DFT results

optB88-vdW//rev-vdW-DF2 predicts that the loss of one Cl atom from adsorbed RuCl4 to the Ru(0001) surface, leaving RuCl3* and Cl*, at a C2H5 precoverage of 4.9 per nm² (1.02 nm² cell) (remark: the same calculation in rev-vdW-DF2 missed its lab check on clean surfaces' barriers; the layer has a lower arrangement that the search missed; the barrier may be too high, as the path starts above the reactants' lowest state; the layer rearranges into a higher form than its reference, and a lower one may exist; the search may have missed a lower arrangement of the layer) has a ΔΔE_TS (covered − clean, each vs. gas phase) of 2.44 eV. optB88-vdW//rev-vdW-DF2 predicts that the formation of CHOH* and O* from HCOOH* on the Rh(111) slab with Cp preadsorbed at a surface density of 1.9 nm⁻² (1.57 nm² cell) (remark: the same calculation in rev-vdW-DF2 missed its lab check on clean surfaces' barriers; the clean surface's cell may differ in width) has a ΔΔE_TS (covered − clean, each vs. gas phase) of -0.09 eV. rev-vdW-DF2 predicts that the reaction CH3CH2OH* → CH2CH2OH* + H* on Mo(110) precovered with 2.3 (Cp) per nm² (1.75 nm² cell) (remark: this method missed its lab check on clean surfaces' barriers; the clean surface's cell may differ in width) has a ΔΔE_TS (covered − clean, each vs. gas phase) of 0.33 eV. RPBE//rev-vdW-DF2 predicts that CH3OH* decomposition to CH3O* + H* over Ir(111) in the presence of coadsorbed ethylcyclopentadienyl (EtCp) at 1.9 nm⁻² (1.61 nm² cell) (remark: it binds differently on the clean surface; the clean surface's cell may differ in width) has a ΔΔE_TS (covered − clean, each vs. gas phase) of 0.40 eV.